First-principles data

NiYZn (P-62m, no. 189), (11-20) slab, spin-restricted by r²SCAN => surface energy γ 1.37 J m⁻²
Y4AgIn3 (P4/mmm) by r²SCAN (remark: the magnetic order is undecided) => largest local moment 0.07 μ_B, saturation magnetisation μ_0M_s 0.01 T, absolute DOS spin polarization at E_F 10 %, energy gain of the FM state over the most stable alternative spin configuration 0.0 meV per magnetic atom
ScSiY (I4/mmm, no. 139) by r2SCAN, with independent particles => Im(ñ) of the film at 248 nm 1.81, film refractive index at 248 nm 2.19
MgS5Zn4 (P3m1, no. 156) by HSE => theoretical band gap 3.50 eV
HfMn2 (P63/mmc, no. 194) by r2SCAN+DMFT at 600 K with a fixed double counting, paramagnetic, with an assumed rate for phonons => dc resistivity ρ at T = 600 K (DMFT) 110 μΩ-cm
Br2SeSn2 (R-3m, no. 166), start: r²SCAN by GW (G0W0@r2SCAN) => theoretical band gap 1.52 eV
Cd3ZnTe4 (I-42m) by r²SCAN => theoretical Kane energy at the minimum direct band gap 12.99 eV
Cl6Cs2Re (Fm-3m, no. 225) by r2SCAN+rVV10 => net spin moment 0.00 μB per atom
chalcopyrite AgAlSe2 (I-42d), gap: HSE06, wavelength: 193, period: 100, width: 30, height: 300 by Meep, on r2SCAN+rVV10 with the gap of HSE06 (remark: a lower bound) => WGP ER (λ = 193 nm) 58.4 dB
AsGeTe2Zr2 (P-4m2, no. 115) by r2SCAN+rVV10 => net spin moment 0.00 μB per atom
Ge3Se2Te (C2/m, no. 12) by r2SCAN+rVV10 => formation energy -0.17 eV per atom
AgAlS2 (P3m1), (20-21) surface by r2SCAN+rVV10 => surface energy γ 0.58 J m⁻²
BaSb2Zn2 (Pnma, no. 62) by GGA-PBEsol => modulus of elasticity in shear 22 GPa, Young's modulus 58 GPa
zinc-blende AlAs by r2SCAN with the gap of HSE06, with independent particles => maximum principal long-wavelength index of refraction 2.84, Wemple–DiDomenico oscillator energy 5.1 eV
Sr2Ti2As2OF2 (I4/mmm), (118) surface by r²SCAN => surface energy γ 0.94 J m⁻²
Cr2NiS4 (C2/m, no. 12) by r²SCAN (remark: without scattering by spins) => a-axis lattice thermal conductivity at 300 K (r2SCAN, phonon BTE) 4.59 W/m-K, κ_L along b at 300 K (r2SCAN, phonon BTE) 7.94 W/m-K, lattice thermal conductivity along the c axis at 300 K (BTE, r2SCAN) 6.15 W/m-K, r2SCAN-BTE orientationally averaged lattice thermal conductivity at 300 K in the isotopically pure limit 6.42 W/m-K, phonon thermal conductivity κ_ph in the direction where it is highest, from the Boltzmann equation with r2SCAN at 300 K 7.94 W/m-K
CeK2MnO4 (P2/c, no. 13) by r2SCAN+U => crystal density 4.53 g cm⁻³, energy relative to competing phases 40 meV per atom
Ir5Pt4 (I4/mmm, no. 139), (411) slab by r²SCAN => surface energy γ 2.25 J m⁻²
TiMoAs2 (P-3m1), (01-11) surface by r²SCAN => work function 4.53 eV
CaO6U2 (Immm, no. 71) by r²SCAN => net spin moment 0.00 μB per atom
B4Cr3GdO12 (R32, no. 155) by r²SCAN => crystal density 4.67 g cm⁻³, energy relative to competing phases 7 meV per atom, cohesive energy per atom 6.38 eV per atom
ZrCr6Si6 (P6/mmm) by r²SCAN => formation energy -0.27 eV per atom
B3Ti2 (Cmcm, no. 63), (010) slab by r²SCAN => work function 3.77 eV
NZr3 (P6322, no. 182) by r²SCAN => atomic volume 18.3 Å3/atom
In3O12Sb5 (I-43m, no. 217) by r²SCAN => compression modulus 80 GPa
monoclinic Ga2S3 by phonons at Γ and the response to a field (r2SCAN) => ε_static as supplied to AMSET 9.3, effective polar optical phonon energy ħω_po 32 meV
H2Rh2Zn (I4/mmm, no. 139) by r²SCAN => net spin moment 0.00 μB per atom
CoMn3Si (P213, no. 198), (210) slab by r²SCAN => surface energy γ 2.08 J m⁻²
AlSb2Te (P4/mmm, no. 123) by r2SCAN+rVV10 => theoretical band gap 0.00 eV
N3SiV4 (Cmcm, no. 63), (010) slab by r²SCAN => work function 3.71 eV
Er2O2Te (C2/c), (100) surface by r²SCAN (remark: may be polar) => surface energy γ 1.70 J m⁻²
MnP-type NiSi (Pnma) by phonons alone in r2SCAN, at 300 K => electron λ_mfp (300 K, r2SCAN) 14.6 nm